At the CCSD(T)//PBE0-D3(BJ) level, the gas-phase reaction SEt → S + Et (remark: not checked against measurements) shows a BDE at 298 K of 291.9 kJ mol⁻¹.
At the ωB97M-V//PBE0-D3(BJ) level, the gas-phase reaction Si(NHEt)(NMe2)3 → Si(NMe2)3 + NHEt (remark: not checked against measurements) shows a BDE at 298 K of 447.3 kJ mol⁻¹, a Gibbs free energy change of the reaction at 298 K and 1 bar of 384 kJ mol⁻¹, a Gibbs free energy change of the reaction at 500 K and 1 bar of 340 kJ mol⁻¹ and a Gibbs free energy change of the reaction at 700 K and 1 bar of 297 kJ mol⁻¹.